Relaxed structures from a DFT study of CF on S's site in free-standing monolayer 2H-WS2

They can include metastable forms and reference structures, such as a clean host or a free molecule. Learned potentials proposed many of the starting structures, and made any amorphous part.

A slab (CFS71W36, charge +2, net moment 1 μB), relaxed in r2SCAN+rVV10:
109
Lattice="19.0199 0 0 -9.5099 16.4717 0 0 0 19" pbc="T T F"
S -0.004 1.827 7.458
S 3.181 1.836 7.526
S -1.596 4.611 7.501
S 1.601 4.593 7.511
S -7.893 15.536 7.51
S 7.904 15.555 7.543
S 6.348 1.832 7.577
S 9.509 1.828 7.588
S 12.675 1.832 7.581
S 15.847 1.821 7.55
S 4.763 4.576 7.573
S 7.926 4.576 7.59
S 11.093 4.572 7.589
S 14.252 4.574 7.567
S -3.175 7.326 7.571
S 0.002 7.332 7.559
S 3.176 7.327 7.574
S 6.344 7.321 7.587
S 9.506 7.316 7.589
S 12.674 7.323 7.582
S -4.757 10.063 7.579
S -1.586 10.074 7.574
S 1.59 10.072 7.578
S 4.754 10.064 7.585
S 7.921 10.063 7.586
S 11.096 10.06 7.582
S -6.339 12.805 7.572
S -3.163 12.809 7.577
S 0 12.811 7.583
S 3.168 12.813 7.587
S 6.34 12.806 7.578
S 9.505 12.8 7.563
S 4.735 15.545 7.566
S -4.741 15.55 7.561
S -1.581 15.559 7.584
S 1.587 15.557 7.589
W 1.557 2.752 9.041
W 0.036 0.012 9.058
W 6.335 0.005 9.137
W 12.688 0.007 9.145
W 4.738 2.735 9.123
W 7.925 2.744 9.15
W 14.28 2.742 9.127
W -1.542 2.785 9.057
W -0.007 5.465 9.086
W 3.159 5.48 9.119
W 6.335 5.491 9.145
W 12.684 5.495 9.142
W 15.852 5.474 9.114
W -1.583 8.241 9.128
W 1.585 8.236 9.131
W 4.753 8.231 9.146
W 11.089 8.234 9.148
W 14.265 8.231 9.14
W -6.339 10.983 9.14
W -3.174 10.981 9.14
W 0.001 10.977 9.142
W 3.173 10.982 9.147
W 6.334 10.983 9.147
W 9.513 10.979 9.14
W -4.752 13.724 9.131
W -1.583 13.728 9.144
W 1.58 13.725 9.149
W 4.762 13.727 9.143
W 7.935 13.739 9.123
W 11.08 13.738 9.114
W -6.351 16.468 9.095
W 6.318 16.456 9.117
W 11.092 2.741 9.15
W 9.51 5.487 9.153
W 7.927 8.236 9.151
W 0.001 16.47 9.15
C -0.062 1.766 10.196
S 3.096 1.833 10.645
S 6.321 1.83 10.699
S 9.508 1.827 10.714
S 12.699 1.837 10.704
S 15.917 1.837 10.652
S -1.557 4.544 10.669
S 1.551 4.523 10.651
S 4.735 4.564 10.689
S 7.918 4.574 10.711
S 11.103 4.573 10.709
S 14.278 4.569 10.691
S -3.158 7.305 10.686
S -0.002 7.288 10.672
S 3.158 7.307 10.693
S 6.336 7.318 10.71
S 9.509 7.319 10.715
S 12.683 7.321 10.707
S -4.756 10.064 10.703
S -1.585 10.061 10.701
S 1.584 10.058 10.703
S 4.753 10.064 10.71
S 7.925 10.073 10.707
S 11.097 10.07 10.706
S -6.352 12.828 10.687
S -3.173 12.813 10.702
S -0.004 12.806 10.709
S 3.173 12.814 10.708
S 6.357 12.824 10.7
S 9.511 12.823 10.69
S -7.941 15.595 10.668
S -4.779 15.565 10.682
S -1.593 15.559 10.705
S 1.592 15.558 10.709
S 4.762 15.558 10.706
S 7.958 15.603 10.658
F -0.058 1.778 11.542

A slab (CFS71W36, charge +1), relaxed in r2SCAN+rVV10:
109
Lattice="19.0199 0 0 -9.5099 16.4717 0 0 0 19" pbc="T T F"
S -0.002 1.828 7.454
S 3.184 1.836 7.518
S 15.847 1.821 7.547
S -1.593 4.612 7.499
S 1.601 4.592 7.508
S -7.893 15.535 7.505
S 7.907 15.556 7.541
S 6.349 1.832 7.569
S 9.509 1.829 7.581
S 12.676 1.833 7.575
S 4.763 4.577 7.566
S 7.927 4.577 7.582
S 11.093 4.573 7.583
S 14.253 4.575 7.561
S -3.174 7.325 7.566
S 0.003 7.333 7.553
S 3.177 7.328 7.567
S 6.344 7.321 7.58
S 9.507 7.317 7.582
S 12.675 7.324 7.576
S -4.757 10.064 7.573
S -1.585 10.074 7.568
S 1.591 10.071 7.572
S 4.755 10.064 7.579
S 7.922 10.064 7.58
S 11.097 10.06 7.575
S -6.338 12.806 7.566
S -3.162 12.809 7.569
S 0.001 12.811 7.577
S 3.169 12.813 7.581
S 6.341 12.806 7.573
S 9.506 12.8 7.558
S 4.735 15.545 7.562
S -4.741 15.551 7.554
S -1.58 15.56 7.576
S 1.587 15.556 7.582
W 1.561 2.746 9.038
W 0.041 0.016 9.057
W 3.158 -0.001 9.091
W 6.337 0.004 9.131
W 9.512 0 9.145
W 12.687 0.006 9.14
W 4.741 2.737 9.117
W 7.924 2.745 9.144
W 11.093 2.741 9.145
W 14.281 2.744 9.123
W -1.541 2.783 9.056
W -0.003 5.469 9.084
W 3.158 5.481 9.114
W 6.338 5.49 9.14
W 9.511 5.489 9.148
W 12.684 5.495 9.137
W 15.854 5.473 9.111
W -4.753 8.233 9.136
W -1.583 8.242 9.124
W 1.588 8.234 9.127
W 4.755 8.233 9.141
W 7.926 8.236 9.146
W 11.091 8.233 9.143
W -6.34 10.983 9.136
W -3.172 10.98 9.136
W 0.003 10.978 9.137
W 3.172 10.982 9.142
W 6.336 10.981 9.142
W 9.515 10.981 9.135
W -4.75 13.726 9.126
W -1.585 13.729 9.139
W 1.581 13.724 9.144
W 4.763 13.728 9.139
W 7.934 13.739 9.12
W 11.082 13.737 9.111
W 6.318 16.456 9.115
C -0.06 1.773 10.196
S 3.101 1.834 10.644
S 1.555 4.522 10.649
S 6.322 1.83 10.695
S 9.507 1.828 10.711
S 12.698 1.838 10.701
S 15.916 1.837 10.651
S -1.555 4.546 10.667
S 4.736 4.564 10.686
S 7.919 4.575 10.708
S 11.102 4.574 10.706
S 14.278 4.57 10.689
S -3.158 7.305 10.683
S 0 7.291 10.671
S 3.16 7.307 10.691
S 6.337 7.317 10.708
S 9.509 7.319 10.712
S 12.684 7.322 10.704
S -4.756 10.065 10.7
S -1.584 10.062 10.698
S 1.585 10.058 10.7
S 4.754 10.063 10.708
S 7.927 10.072 10.704
S 11.098 10.069 10.703
S -6.35 12.829 10.684
S -3.172 12.813 10.699
S -0.004 12.807 10.705
S 3.174 12.814 10.705
S 6.357 12.823 10.698
S 9.512 12.823 10.688
S -7.938 15.595 10.666
S -4.778 15.567 10.678
S -1.593 15.56 10.702
S 1.591 15.558 10.706
S 4.761 15.557 10.703
S 7.96 15.604 10.656
F -0.061 1.783 11.546

A slab (CFS71W36, charge +1, net moment 2 μB), relaxed in r2SCAN+rVV10:
109
Lattice="19.0199 0 0 -9.5099 16.4717 0 0 0 19" pbc="T T F"
S 0 1.831 7.451
S 3.185 1.825 7.535
S 15.834 1.827 7.528
S -1.592 4.6 7.516
S 1.593 4.607 7.509
S -7.904 15.548 7.533
S 7.899 15.542 7.52
S 6.347 1.832 7.577
S 9.51 1.831 7.587
S 12.673 1.833 7.576
S 4.763 4.578 7.567
S 7.929 4.577 7.588
S 11.094 4.576 7.589
S 14.258 4.578 7.57
S -3.173 7.326 7.574
S -0.001 7.337 7.559
S 3.176 7.328 7.572
S 6.344 7.323 7.585
S 9.511 7.32 7.59
S 12.679 7.324 7.587
S -4.755 10.066 7.586
S -1.586 10.073 7.58
S 1.586 10.072 7.578
S 4.755 10.066 7.583
S 7.925 10.064 7.586
S 11.098 10.063 7.588
S -6.337 12.808 7.577
S -3.166 12.81 7.585
S -0.001 12.812 7.584
S 3.165 12.81 7.581
S 6.338 12.805 7.575
S 9.511 12.803 7.567
S -4.737 15.548 7.564
S 4.737 15.549 7.562
S -1.582 15.558 7.585
S 1.581 15.557 7.584
W -1.555 2.75 9.046
W 1.548 2.76 9.049
W -0.012 0.02 9.052
W 3.182 0 9.107
W 6.334 0.004 9.14
W 9.511 -0.001 9.15
W 12.683 0.006 9.138
W 4.742 2.741 9.122
W 7.925 2.746 9.149
W 11.094 2.744 9.149
W 14.283 2.738 9.122
W -3.162 5.479 9.119
W 0.008 5.476 9.092
W 3.164 5.481 9.116
W 6.335 5.492 9.143
W 12.685 5.494 9.145
W -4.75 8.232 9.147
W -1.583 8.238 9.134
W 1.582 8.236 9.133
W 4.755 8.232 9.145
W -6.336 10.987 9.148
W -3.173 10.981 9.148
W 0.002 10.979 9.145
W 3.172 10.983 9.145
W 6.336 10.983 9.145
W 9.511 10.982 9.143
W -7.934 13.741 9.121
W -4.755 13.727 9.14
W -1.582 13.729 9.149
W 1.582 13.727 9.147
W 4.756 13.725 9.136
W 7.934 13.744 9.119
W 6.338 16.469 9.1
W 9.512 5.489 9.154
W 7.928 8.238 9.152
W 11.093 8.236 9.153
C 0.028 1.803 10.196
S 3.105 1.839 10.653
S 6.32 1.835 10.701
S 9.51 1.83 10.714
S 12.701 1.833 10.7
S 15.918 1.832 10.651
S -1.55 4.525 10.655
S 1.557 4.531 10.663
S 4.738 4.568 10.691
S 7.919 4.575 10.711
S 11.102 4.574 10.712
S 14.283 4.565 10.691
S -3.157 7.303 10.696
S 0.001 7.295 10.681
S 3.16 7.304 10.693
S 6.336 7.318 10.711
S 9.51 7.321 10.717
S 12.686 7.319 10.712
S -4.754 10.066 10.712
S -1.583 10.06 10.706
S 1.585 10.059 10.705
S 4.754 10.065 10.709
S 7.925 10.073 10.71
S 11.095 10.072 10.71
S -6.352 12.829 10.698
S -3.173 12.814 10.708
S 0 12.81 10.711
S 3.174 12.815 10.706
S 6.351 12.827 10.694
S 9.509 12.829 10.691
S -7.956 15.609 10.655
S -4.768 15.565 10.696
S -1.59 15.561 10.71
S 1.592 15.559 10.708
S 4.771 15.566 10.688
S 7.95 15.606 10.66
F 0.017 1.801 11.549

A slab (CFS71W36, net moment 1 μB), relaxed in r2SCAN+rVV10:
109
Lattice="19.0199 0 0 -9.5099 16.4717 0 0 0 19" pbc="T T F"
S -0.001 1.829 7.448
S 3.183 1.828 7.529
S 15.841 1.825 7.536
S -1.592 4.605 7.507
S 1.595 4.599 7.51
S -7.897 15.541 7.517
S 7.903 15.546 7.528
S 6.347 1.831 7.575
S 9.51 1.83 7.587
S 12.675 1.831 7.576
S 4.762 4.576 7.568
S 7.927 4.575 7.587
S 11.093 4.574 7.588
S 14.258 4.576 7.567
S -3.174 7.327 7.57
S 0.001 7.336 7.556
S 3.176 7.327 7.57
S 6.343 7.321 7.584
S 9.51 7.318 7.589
S 12.677 7.322 7.583
S -4.755 10.065 7.581
S -1.586 10.073 7.576
S 1.588 10.073 7.577
S 4.756 10.065 7.583
S 7.923 10.063 7.584
S 11.096 10.062 7.583
S -6.337 12.806 7.572
S -3.165 12.81 7.579
S 0.001 12.813 7.583
S 3.167 12.811 7.582
S 6.338 12.806 7.574
S 9.509 12.803 7.562
S -4.738 15.549 7.559
S 4.739 15.548 7.561
S -1.581 15.557 7.583
S 1.583 15.557 7.585
W -1.545 2.761 9.049
W 1.552 2.752 9.044
W 0.011 0.024 9.053
W 6.336 0.003 9.137
W 9.511 0 9.149
W 12.686 0.003 9.14
W 4.741 2.739 9.12
W 7.923 2.743 9.148
W 11.098 2.743 9.149
W 14.279 2.741 9.122
W -3.16 5.479 9.114
W -0.002 5.476 9.087
W 3.159 5.48 9.116
W 6.336 5.489 9.143
W 12.685 5.49 9.142
W -4.753 8.233 9.142
W -1.584 8.237 9.129
W 1.586 8.236 9.13
W 4.753 8.233 9.144
W 11.095 8.235 9.149
W -6.34 10.983 9.142
W -3.17 10.981 9.143
W 0.001 10.98 9.143
W 3.171 10.981 9.145
W 6.34 10.983 9.144
W 9.511 10.984 9.14
W -7.933 13.739 9.115
W -4.754 13.728 9.134
W -1.584 13.727 9.146
W 1.585 13.726 9.147
W 4.758 13.729 9.137
W 7.933 13.738 9.118
W -6.343 16.464 9.098
W 6.335 16.462 9.105
W 9.51 5.489 9.152
W 7.925 8.235 9.15
C -0.017 1.781 10.196
S 3.1 1.833 10.645
S 15.919 1.835 10.648
S 6.319 1.831 10.7
S 9.51 1.829 10.713
S 12.702 1.833 10.701
S -1.553 4.533 10.659
S 1.552 4.526 10.653
S 4.735 4.564 10.689
S 7.918 4.573 10.711
S 11.103 4.574 10.71
S 14.285 4.566 10.689
S -3.158 7.304 10.69
S 0 7.293 10.675
S 3.159 7.304 10.693
S 6.335 7.317 10.71
S 9.51 7.32 10.714
S 12.686 7.318 10.708
S -4.755 10.065 10.706
S -1.584 10.059 10.702
S 1.584 10.059 10.703
S 4.755 10.065 10.708
S 7.926 10.072 10.708
S 11.096 10.072 10.707
S -6.352 12.828 10.692
S -3.175 12.814 10.705
S -0.001 12.809 10.709
S 3.175 12.814 10.707
S 6.354 12.827 10.696
S 9.511 12.829 10.689
S -7.951 15.602 10.66
S -4.773 15.565 10.688
S -1.592 15.559 10.707
S 1.592 15.559 10.708
S 4.77 15.563 10.695
S 7.957 15.604 10.658
F -0.014 1.797 11.552

A slab (CFS71W36, charge +1), relaxed in HSE06:
109
Lattice="18.9535 0 0 -9.4768 16.4142 0 0 0 19" pbc="T T F"
S -0.002 1.822 7.465
S 3.169 1.833 7.519
S -1.588 4.595 7.49
S 1.598 4.574 7.504
S 0.004 7.307 7.546
S 9.473 12.756 7.549
S -7.864 15.482 7.497
S -4.724 15.499 7.547
S 7.881 15.506 7.544
S 6.325 1.827 7.561
S 9.476 1.824 7.573
S 12.634 1.826 7.568
S 15.798 1.815 7.552
S 4.747 4.561 7.56
S 7.899 4.56 7.573
S 11.054 4.557 7.573
S 14.204 4.559 7.553
S -3.164 7.3 7.556
S 3.167 7.301 7.558
S 6.322 7.295 7.57
S 9.474 7.291 7.571
S 12.631 7.298 7.564
S -4.739 10.03 7.561
S -1.578 10.039 7.557
S 1.586 10.037 7.562
S 4.739 10.029 7.569
S 7.895 10.028 7.57
S 11.058 10.025 7.564
S -6.315 12.761 7.557
S -3.151 12.765 7.559
S 0.003 12.768 7.567
S 3.16 12.769 7.572
S 6.319 12.763 7.565
S -1.574 15.506 7.568
S 1.582 15.504 7.575
S 4.72 15.492 7.556
W 1.557 2.745 9.034
W 0.051 0.012 9.058
W 6.316 0.005 9.118
W 9.478 0.002 9.132
W 12.644 0.005 9.13
W 4.727 2.729 9.108
W 7.896 2.735 9.131
W 11.056 2.733 9.132
W 14.226 2.739 9.114
W -1.532 2.788 9.058
W -0.008 5.448 9.074
W 3.148 5.464 9.105
W 6.316 5.472 9.127
W 9.477 5.471 9.133
W 12.639 5.475 9.123
W 15.799 5.455 9.099
W -4.739 8.206 9.12
W -1.578 8.213 9.109
W 1.584 8.207 9.113
W 4.739 8.204 9.127
W 7.898 8.206 9.131
W 11.054 8.205 9.128
W -6.318 10.943 9.12
W -3.159 10.943 9.12
W 0.002 10.941 9.122
W 3.162 10.943 9.128
W 6.316 10.943 9.128
W 9.481 10.943 9.12
W -4.733 13.679 9.112
W -1.579 13.68 9.124
W 1.578 13.677 9.131
W 4.745 13.682 9.128
W 7.909 13.685 9.11
W 11.044 13.689 9.098
W -6.332 16.408 9.082
W 6.292 16.394 9.111
C -0.082 1.748 10.199
S 3.094 1.826 10.629
S 15.853 1.834 10.639
S 1.55 4.514 10.637
S 7.93 15.539 10.645
S 6.302 1.824 10.68
S 9.475 1.823 10.693
S 12.652 1.832 10.686
S -1.553 4.542 10.66
S 4.723 4.55 10.671
S 7.892 4.559 10.69
S 11.062 4.56 10.687
S 14.226 4.558 10.674
S -3.149 7.284 10.664
S 0 7.268 10.652
S 3.15 7.284 10.674
S 6.316 7.292 10.689
S 9.477 7.295 10.691
S 12.639 7.297 10.684
S -4.738 10.031 10.679
S -1.579 10.027 10.678
S 1.579 10.024 10.68
S 4.738 10.028 10.688
S 7.9 10.035 10.685
S 11.06 10.034 10.683
S -6.326 12.78 10.665
S -3.161 12.768 10.679
S -0.003 12.763 10.686
S 3.162 12.767 10.687
S 6.335 12.775 10.681
S 9.481 12.774 10.672
S -7.903 15.531 10.659
S -4.758 15.511 10.662
S -1.586 15.504 10.683
S 1.584 15.504 10.688
S 4.74 15.501 10.692
F -0.086 1.758 11.535

A slab (CFS71W36, net moment 1 μB), relaxed in HSE06:
109
Lattice="18.9535 0 0 -9.4768 16.4142 0 0 0 19" pbc="T T F"
S 0 1.823 7.456
S 3.167 1.823 7.532
S 15.789 1.821 7.537
S -1.587 4.587 7.503
S 1.589 4.583 7.506
S 0.001 7.31 7.549
S -7.87 15.489 7.516
S 7.875 15.493 7.524
S 6.322 1.825 7.568
S 9.477 1.824 7.579
S 12.632 1.825 7.569
S 4.744 4.56 7.562
S 7.899 4.558 7.579
S 11.055 4.558 7.578
S 14.209 4.559 7.56
S -3.164 7.3 7.561
S 3.164 7.3 7.562
S 6.32 7.295 7.575
S 9.476 7.292 7.579
S 12.633 7.295 7.573
S -4.739 10.03 7.571
S -1.58 10.037 7.566
S 1.582 10.037 7.567
S 4.739 10.03 7.573
S 7.896 10.027 7.573
S 11.057 10.027 7.572
S -6.315 12.762 7.564
S -3.154 12.766 7.57
S 0.001 12.769 7.574
S 3.156 12.766 7.572
S 6.316 12.763 7.565
S 9.476 12.759 7.554
S -4.723 15.496 7.554
S -1.576 15.504 7.575
S 1.578 15.504 7.577
S 4.723 15.496 7.556
W -1.538 2.757 9.046
W 1.543 2.751 9.043
W 0.009 0.023 9.051
W 6.314 0.003 9.126
W 9.477 0.001 9.136
W 12.641 0.003 9.128
W 4.726 2.731 9.112
W 7.894 2.734 9.136
W 11.059 2.734 9.136
W 14.227 2.734 9.113
W -3.149 5.461 9.105
W -0.002 5.458 9.078
W 3.148 5.462 9.106
W 6.314 5.47 9.13
W 9.477 5.47 9.138
W 12.64 5.471 9.13
W -4.737 8.205 9.128
W -1.579 8.208 9.116
W 1.581 8.207 9.117
W 4.737 8.205 9.13
W 7.897 8.206 9.135
W 11.056 8.206 9.134
W -6.318 10.944 9.128
W -3.159 10.943 9.129
W 0 10.942 9.128
W 3.16 10.943 9.13
W 6.318 10.944 9.13
W 9.477 10.945 9.125
W -4.738 13.681 9.122
W -1.579 13.679 9.132
W 1.58 13.679 9.133
W 4.74 13.681 9.124
W 7.906 13.687 9.107
W 11.048 13.688 9.105
W -6.32 16.403 9.093
W 6.314 16.403 9.098
C -0.017 1.76 10.2
S 3.093 1.827 10.633
S 15.859 1.83 10.635
S -1.549 4.524 10.648
S 1.548 4.519 10.644
S -7.92 15.539 10.65
S 7.926 15.541 10.647
S 6.299 1.825 10.685
S 9.477 1.824 10.695
S 12.655 1.827 10.686
S 4.72 4.551 10.674
S 7.891 4.558 10.693
S 11.063 4.559 10.692
S 14.233 4.553 10.674
S -3.149 7.281 10.674
S 0 7.271 10.659
S 3.149 7.281 10.675
S 6.313 7.293 10.691
S 9.477 7.295 10.695
S 12.641 7.293 10.69
S -4.738 10.03 10.687
S -1.579 10.025 10.683
S 1.579 10.025 10.684
S 4.739 10.03 10.689
S 7.899 10.036 10.688
S 11.056 10.036 10.688
S -6.329 12.78 10.675
S -3.163 12.768 10.686
S 0 12.764 10.69
S 3.164 12.768 10.688
S 6.331 12.78 10.678
S 9.478 12.78 10.673
S -4.753 15.508 10.674
S -1.585 15.504 10.689
S 1.585 15.504 10.69
S 4.752 15.507 10.679
F -0.014 1.78 11.544

A slab (CFS71W36, charge -1), relaxed in r2SCAN+rVV10:
109
Lattice="19.0199 0 0 -9.5099 16.4717 0 0 0 19" pbc="T T F"
S 0.002 1.829 7.435
S 3.193 1.819 7.521
S 15.83 1.819 7.522
S -1.586 4.598 7.521
S 1.587 4.599 7.522
S -7.904 15.543 7.523
S 7.905 15.543 7.522
S 6.346 1.828 7.573
S 9.511 1.829 7.585
S 12.676 1.828 7.573
S 4.757 4.576 7.567
S 7.926 4.574 7.585
S 11.095 4.574 7.585
S 14.264 4.576 7.567
S -3.171 7.325 7.573
S 0.001 7.338 7.559
S 3.173 7.325 7.573
S 6.341 7.321 7.585
S 9.511 7.32 7.589
S 12.68 7.321 7.585
S -4.754 10.065 7.585
S -1.585 10.07 7.581
S 1.586 10.07 7.581
S 4.756 10.065 7.585
S 7.925 10.065 7.585
S 11.096 10.065 7.586
S -6.336 12.807 7.574
S -3.165 12.808 7.581
S 0.001 12.811 7.584
S 3.167 12.808 7.581
S 6.337 12.806 7.573
S 9.511 12.809 7.568
S -4.739 15.547 7.559
S 4.741 15.547 7.559
S -1.58 15.554 7.581
S 1.581 15.554 7.581
W 0.001 0.037 9.044
W -1.551 2.726 9.043
W 1.554 2.726 9.043
W 3.169 0 9.096
W 6.339 -0.002 9.135
W 12.683 -0.002 9.135
W 15.852 0.001 9.096
W 4.741 2.738 9.117
W 7.922 2.742 9.145
W 11.1 2.742 9.145
W 14.281 2.738 9.117
W -3.156 5.48 9.117
W 0 5.488 9.096
W 3.157 5.48 9.117
W 6.335 5.487 9.141
W 9.511 5.488 9.149
W 12.686 5.487 9.141
W -4.75 8.233 9.145
W -1.582 8.234 9.135
W 1.584 8.234 9.135
W 4.752 8.233 9.145
W 7.924 8.236 9.15
W 11.097 8.236 9.15
W -6.339 10.985 9.145
W -3.168 10.981 9.146
W 0.001 10.98 9.145
W 3.17 10.981 9.146
W 6.341 10.985 9.145
W 9.51 10.987 9.142
W -7.926 13.743 9.117
W -4.754 13.728 9.135
W -1.584 13.726 9.146
W 1.586 13.726 9.145
W 4.756 13.728 9.135
W 7.927 13.742 9.117
W 0.001 16.47 9.146
C 0.002 1.829 10.192
S 1.553 4.516 10.65
S -7.958 15.614 10.65
S 3.104 1.831 10.65
S 6.319 1.829 10.696
S 9.511 1.829 10.708
S 12.704 1.829 10.695
S 15.918 1.831 10.65
S -1.552 4.517 10.651
S 4.733 4.562 10.686
S 7.919 4.572 10.707
S 11.103 4.572 10.707
S 14.288 4.562 10.686
S -3.158 7.3 10.695
S 0.001 7.299 10.685
S 3.159 7.301 10.695
S 6.335 7.315 10.708
S 9.511 7.32 10.711
S 12.687 7.315 10.708
S -4.754 10.065 10.708
S -1.583 10.059 10.705
S 1.585 10.059 10.705
S 4.755 10.065 10.708
S 7.927 10.073 10.708
S 11.095 10.073 10.708
S -6.35 12.83 10.696
S -3.174 12.814 10.706
S 0.001 12.81 10.708
S 3.176 12.815 10.705
S 6.352 12.83 10.696
S 9.51 12.836 10.687
S -4.773 15.567 10.685
S -1.59 15.558 10.705
S 1.592 15.558 10.705
S 4.775 15.567 10.685
S 7.96 15.614 10.65
F 0 1.83 11.565

A slab (CFS71W36, charge -1), relaxed in HSE06:
109
Lattice="18.9535 0 0 -9.4768 16.4142 0 0 0 19" pbc="T T F"
S 0 1.823 7.441
S 3.18 1.814 7.523
S 15.774 1.813 7.524
S -1.58 4.583 7.524
S 1.581 4.583 7.523
S -7.877 15.49 7.523
S 7.878 15.489 7.524
S 6.324 1.823 7.573
S 9.477 1.823 7.587
S 12.631 1.823 7.574
S 4.741 4.561 7.568
S 7.899 4.559 7.587
S 11.055 4.559 7.587
S 14.213 4.561 7.569
S -3.16 7.3 7.574
S 0 7.312 7.56
S 3.161 7.301 7.574
S 6.319 7.296 7.587
S 9.477 7.295 7.592
S 12.636 7.296 7.587
S -4.738 10.031 7.587
S -1.58 10.036 7.583
S 1.58 10.036 7.583
S 4.739 10.031 7.587
S 7.897 10.03 7.587
S 11.057 10.03 7.587
S -6.314 12.762 7.574
S -3.154 12.763 7.582
S 0 12.766 7.586
S 3.155 12.764 7.583
S 6.314 12.762 7.574
S 9.477 12.764 7.568
S -4.723 15.494 7.56
S -1.575 15.5 7.582
S 1.575 15.5 7.583
S 4.723 15.493 7.561
W 0.001 0.037 9.043
W -1.547 2.717 9.043
W 1.547 2.717 9.042
W 3.158 0.001 9.092
W 6.316 -0.001 9.131
W 9.477 -0.001 9.143
W 12.638 -0.001 9.132
W 15.796 0.001 9.093
W 4.725 2.73 9.112
W 7.894 2.733 9.141
W 11.06 2.734 9.142
W 14.23 2.73 9.114
W -3.146 5.462 9.113
W 0 5.47 9.093
W 3.147 5.462 9.113
W 6.313 5.468 9.138
W 9.477 5.47 9.147
W 12.641 5.468 9.139
W -4.734 8.204 9.142
W -1.577 8.205 9.131
W 1.578 8.206 9.131
W 4.735 8.205 9.142
W 7.896 8.208 9.147
W 11.058 8.208 9.147
W -6.318 10.947 9.142
W -3.158 10.943 9.143
W 0 10.942 9.143
W 3.159 10.943 9.143
W 6.318 10.947 9.142
W 9.477 10.949 9.138
W -7.899 13.694 9.113
W -4.738 13.681 9.131
W -1.579 13.678 9.143
W 1.58 13.678 9.143
W 4.739 13.68 9.132
W 7.899 13.694 9.113
C 0 1.824 10.197
S 3.096 1.825 10.642
S 15.859 1.825 10.643
S -1.548 4.503 10.643
S 1.549 4.504 10.642
S -7.929 15.557 10.642
S 7.931 15.557 10.642
S 6.296 1.824 10.687
S 9.477 1.824 10.7
S 12.658 1.824 10.687
S 4.717 4.547 10.678
S 14.238 4.547 10.679
S 7.89 4.556 10.7
S 11.064 4.556 10.7
S -3.147 7.275 10.687
S 0 7.273 10.677
S 3.148 7.276 10.687
S 6.312 7.29 10.7
S 9.477 7.295 10.704
S 12.642 7.29 10.7
S -4.738 10.031 10.7
S -1.578 10.024 10.698
S 1.579 10.024 10.698
S 4.739 10.031 10.7
S 7.899 10.039 10.7
S 11.055 10.039 10.7
S -6.329 12.786 10.687
S -3.164 12.771 10.697
S 0 12.766 10.701
S 3.165 12.77 10.698
S 6.329 12.785 10.687
S 9.477 12.792 10.678
S -4.757 15.513 10.676
S -1.586 15.505 10.697
S 1.586 15.505 10.698
S 4.757 15.513 10.677
F -0.004 1.825 11.559

A slab (CFS71W36, charge -2, net moment 1 μB), relaxed in r2SCAN+rVV10:
109
Lattice="19.0199 0 0 -9.5099 16.4717 0 0 0 19" pbc="T T F"
S 0.001 1.828 7.433
S 3.192 1.82 7.522
S 15.829 1.819 7.522
S -1.587 4.598 7.522
S 1.585 4.599 7.523
S -7.906 15.542 7.522
S 7.904 15.544 7.524
S 6.345 1.828 7.577
S 9.511 1.83 7.591
S 12.675 1.83 7.577
S 4.758 4.576 7.571
S 7.926 4.575 7.591
S 11.093 4.574 7.591
S 14.264 4.575 7.572
S -3.172 7.324 7.577
S 0.001 7.337 7.562
S 3.172 7.325 7.576
S 6.339 7.32 7.592
S 9.51 7.32 7.596
S 12.679 7.322 7.591
S -4.755 10.064 7.591
S -1.586 10.07 7.586
S 1.585 10.069 7.586
S 4.756 10.065 7.591
S 7.924 10.066 7.592
S 11.095 10.064 7.591
S -6.337 12.808 7.578
S -3.167 12.807 7.586
S 0.001 12.81 7.59
S 3.166 12.809 7.586
S 6.337 12.806 7.576
S 9.51 12.808 7.571
S -4.739 15.547 7.561
S 4.741 15.547 7.563
S -1.581 15.555 7.586
S 1.58 15.554 7.586
W 0.001 0.039 9.042
W -1.552 2.725 9.041
W 1.551 2.724 9.041
W 3.167 0.001 9.094
W 9.51 -0.001 9.148
W 12.683 0 9.136
W 15.852 0.003 9.095
W 4.737 2.737 9.117
W 7.921 2.742 9.147
W 11.101 2.743 9.148
W 14.282 2.735 9.117
W -3.153 5.479 9.117
W -0.003 5.486 9.095
W 3.155 5.479 9.117
W 6.334 5.485 9.144
W 12.685 5.487 9.144
W -4.752 8.231 9.148
W -1.583 8.232 9.136
W 1.584 8.231 9.136
W 4.75 8.232 9.148
W -6.34 10.986 9.148
W -3.17 10.98 9.148
W 0 10.979 9.148
W 3.17 10.981 9.149
W 6.34 10.986 9.148
W 9.511 10.988 9.144
W -7.927 13.745 9.117
W -4.755 13.73 9.136
W -1.586 13.725 9.148
W 1.585 13.726 9.148
W 4.758 13.727 9.136
W 7.926 13.743 9.118
W -3.174 16.47 9.136
W 9.51 5.488 9.153
W 7.924 8.236 9.153
W 11.096 8.236 9.153
C 0 1.829 10.19
S 3.101 1.831 10.647
S 15.919 1.831 10.649
S -1.553 4.514 10.648
S 1.55 4.514 10.647
S -7.961 15.615 10.647
S 7.96 15.616 10.647
S 6.315 1.829 10.694
S 9.511 1.83 10.708
S 12.704 1.83 10.695
S 4.732 4.56 10.685
S 7.917 4.572 10.707
S 11.102 4.571 10.708
S 14.29 4.56 10.684
S -3.158 7.299 10.694
S 0.001 7.296 10.683
S 3.158 7.299 10.695
S 6.332 7.314 10.707
S 9.51 7.32 10.712
S 12.686 7.315 10.708
S -4.754 10.064 10.707
S -1.585 10.058 10.705
S 1.584 10.057 10.705
S 4.756 10.065 10.708
S 7.926 10.075 10.707
S 11.093 10.074 10.708
S -6.352 12.833 10.693
S -3.177 12.814 10.704
S 0.001 12.81 10.708
S 3.176 12.816 10.704
S 6.352 12.831 10.695
S 9.511 12.838 10.685
S -4.776 15.568 10.683
S -1.592 15.56 10.704
S 1.591 15.558 10.705
S 4.776 15.567 10.682
F -0.003 1.828 11.567
